Computed values

formula  symmetry  functional  result
Sc₆SnAs₂Se₃  C2/m, monoclinic  r²SCAN  ⟨q_Bader⟩(Sc) 1.62 e; ⟨q_Bader⟩(Sn) -1.67 e; ⟨q_Bader⟩(As) -1.82 e; ⟨q_Bader⟩(Se) -1.46 e
TbNiGe  Pnma  r²SCAN  real dielectric function ε1(633 nm) 2.9; imaginary relative permittivity (2nk) at 633 nm 15
CsTa₂(P₃O₁₀)(PO₄)₂  P-1, triclinic  r²SCAN shifted to the HSE06 gap  refractive index extrapolated to infinite wavelength 1.67; electronic part of the relative permittivity (εel) 2.77; refractive index at 589 nm 1.69; birefringence Δn at long wavelengths 0.022; refractive-index anisotropy at 589 nm 0.024; Abbe number 37
Gd2Ge2O7  P1  r²SCAN  density of states effective mass for electrons 0.52 mₑ; conduction-band effective DOS at 300 K 9.3e+18 cm^-3; energy of the next same-spin conduction band above the lowest conduction band 0.28 eV; separation between Ec↑ and Ec↓ 0.02 eV; effective mass of a hole (m*h) 27 mₑ; DOS effective mass m*_DOS (holes) 9.4 mₑ
KCaBiF₆  P-6, hexagonal  r²SCAN shifted to the HSE06 gap  direct absorption edge (α = 1 μm⁻¹) 7.05 eV; theoretical E_onset − Eg 0.09 eV; direct absorption edge (α = 10 μm⁻¹) 7.07 eV; α_dir(589 nm) 0.00 per μm; ideal PCE at 0.5 μm absorber thickness (direct transitions only) 0.0 %
CaCu₄Al₂  I4/mmm, tetragonal  r²SCAN  bare Drude plasma energy 5.71 eV; smallest eigenvalue of the unscreened plasma frequency tensor 5.04 eV; lowest plasmon frequency 13.40 eV; plasmonic quality factor −ε1/ε2 at 633 nm 0.74; solar absorptance αs (opaque) 32 %; luminous transmittance T_lum for a 10 nm thin film 32 %
Ca₃ReH₇  P6₃/mmc, hexagonal  r²SCAN  splitting of the top two valence bands 0.00 eV
MgV2O4  Pbcm  r²SCAN+U  density of states effective mass for electrons 5.7 mₑ; conduction-band effective DOS at 300 K 3.4e+20 cm^-3; energy of the next same-spin conduction band above the lowest conduction band 0.00 eV; effective mass of a hole (m*h) 13 mₑ; DOS effective mass m*_DOS (holes) 17 mₑ; hole effective density of states (Nv) at 300 K 1.8e+21 cm^-3
CaCu2Zn  P63/mmc  r²SCAN  Fermi-level density of states 0.41 per eV per atom
C₁₂H₁₃N₂O₈V  P-1, triclinic  r²SCAN+rVV10 shifted to the HSE06 gap  refractive index extrapolated to infinite wavelength 1.78; electronic part of the relative permittivity (εel) 3.17; refractive index at 589 nm 1.83; birefringence Δn at long wavelengths 0.257; refractive-index anisotropy at 589 nm 0.285; Abbe number 25
BaMg2Bi2  P-3m1  r²SCAN+rVV10  shortest Mg–Bi distance 2.95 Å; shortest Ba–Bi distance 3.56 Å
Ba₂NiF₆  Cmce, orthorhombic  r²SCAN+U  mean Ba Bader volume 23.9 Å³; mean Ni Bader volume 11.9 Å³; mean F Bader volume 16.1 Å³
PdPt₂B  Pnma, orthorhombic  r²SCAN  mean Pd Bader volume 14.5 Å³; mean Pt Bader volume 16.3 Å³; mean B Bader volume 5.8 Å³
Eu₂TeI₂  R-3m, rhombohedral  r²SCAN+rVV10 shifted to the HSE06 gap  theoretical E_onset − Eg 0.27 eV; direct absorption edge (α = 10 μm⁻¹) 2.24 eV; α_dir(589 nm) 0.00 per μm; ideal PCE at 0.5 μm absorber thickness (direct transitions only) 15.2 %
NiTcBr6  P-31m  r²SCAN+U+rVV10  formation energy relative to the convex hull 19 meV/atom; mass density 4.74 g/cc
AcBeThN₃  P2₁/m, monoclinic  r²SCAN  shortest Be–N distance 1.66 Å; shortest Th–N distance 2.40 Å; shortest Ac–N distance 2.65 Å